Simulation summary

amorphous SiPBOx (Si:P:B = 50:26:24) was studied in r²SCAN+rVV10 (remark: a learned potential made the glass), where its mass density ρ_m equals 2.259 g/cc, its tensile modulus equals 53.8 GPa, its average cation CN equals 3.82, its mean bond length equals 1.550 Å and its formation energy E_f equals -2.66 eV atom⁻¹.

amorphous hafnium titanium oxide (Ti/(Hf+Ti) = 0.33) was studied in r2SCAN meta-GGA (remark: a learned potential made the glass), where its total dielectric constant (electronic + ionic) equals 22.3.

amorphous LaPbTeOx (La:Pb:Te = 29:25:46) was studied in r²SCAN with HSE06's shift (remark: a learned potential made the glass), where its theoretical Tauc bandgap E_g equals 3.42 eV and its real part of the refractive index at 633 nm equals 2.112.

amorphous Ge–Sb–Se (50 at.% Ge, 11 at.% Sb and 39 at.% Se) was studied in r2SCAN meta-GGA (remark: a learned potential made the glass), where its total dielectric constant (electronic + ionic) equals 23.5.

amorphous silicon magnesium aluminum oxide (Mg/(Si+Mg+Al) = 0.12, Al/(Si+Mg+Al) = 0.06) was studied in r²SCAN with HSE06's shift (remark: a learned potential made the glass), where its theoretical Tauc bandgap E_g equals 7.00 eV and its real part of the refractive index at 633 nm equals 1.482.

amorphous In56Sn38Ge6 oxide was studied in r2SCAN meta-GGA (remark: a learned potential made the glass), where its total dielectric constant (electronic + ionic) equals 14.8.

Within r²SCAN+rVV10, amorphous Si-Al-O-N (cation ratio Si:Al = 57:43, N/(N+O) = 0.34) (remark: a learned potential made the glass) is found to have a mass density ρ_m of 2.920 g/cc, a tensile modulus of 157 GPa, an average cation CN of 4.16, a mean bond length of 1.750 Å and a formation energy E_f of -2.34 eV atom⁻¹.

amorphous HfMgLaOx (Hf:Mg:La = 64:30:6) was studied in r²SCAN with HSE06's shift (remark: a learned potential made the glass), where its theoretical Tauc bandgap E_g equals 5.64 eV and its real part of the refractive index at 633 nm equals 1.985.

Co–Fe–B glass (50 at.% Co, 26 at.% Fe and 24 at.% B) was studied in r2SCAN meta-GGA (remark: a learned potential made the glass), where its mass density ρ_m equals 7.893 g/cc, its mean coordination number equals 12.1, its mean bond length equals 2.405 Å and its formation energy E_f equals -0.000573 eV atom⁻¹.

Within r²SCAN with HSE06's shift, amorphous Si-Ca-Al-B-O-N (cation ratio Si:Ca:Al:B = 54:20:16:10, N/(N+O) = 0.28) (remark: a learned potential made the glass) is found to have a theoretical Tauc bandgap E_g of 5.53 eV and a real part of the refractive index at 633 nm of 1.692.

Within r2SCAN meta-GGA, Fe–Nb–P glass (66 at.% Fe, 12 at.% Nb and 22 at.% P) (remark: a learned potential made the glass) is found to have a mass density ρ_m of 7.253 g/cc, a mean coordination number of 12.1, a mean bond length of 2.612 Å and a formation energy E_f of -0.186 eV atom⁻¹.

Within r²SCAN with HSE06's shift, amorphous Ga–In–Sb–Te (25 at.% Ga, 18 at.% In, 25 at.% Sb and 32 at.% Te) (remark: a learned potential made the glass; this method failed a lab check: Tauc gap, between like materials) is found to have a theoretical Tauc bandgap E_g of 0.245 eV.

Within r2SCAN meta-GGA, amorphous Si61Ba39 oxynitride with 36% N (remark: a learned potential made the glass) is found to have a total dielectric constant (electronic + ionic) of 11.0.

amorphous zinc indium silicon oxide (In/(Zn+In+Si) = 0.11, Si/(Zn+In+Si) = 0.1) was studied in r²SCAN with HSE06's shift (remark: a learned potential made the glass), where its real part of the refractive index at 633 nm equals 1.974.

Within r²SCAN with HSE06's shift, amorphous Ge–Sb–S (50 at.% Ge, 14 at.% Sb and 36 at.% S) (remark: a learned potential made the glass) is found to have a real part of the refractive index at 1550 nm of 3.993.

amorphous Si-La-Al-O-N (cation ratio Si:La:Al = 52:35:13, N/(N+O) = 0.37) was studied in r2SCAN meta-GGA (remark: a learned potential made the glass), where its total dielectric constant (electronic + ionic) equals 14.0.